Calculated properties

When a neutral Sc antisite on the Y site (ScY) in YSc$_4$ (space group C2/m) (periodic cell with 30 atoms) is calculated with PBEsol, the density of states within about 0.4 eV of the Fermi energy is 1.763 states/eV per atom.
We ran HSE06 on ordered La$_2$TiN$_2$Te$_{0.5}$S$_{1.5}$ (space group Amm2) and found that its mean atomic volume is 19.1 Å³ per atom.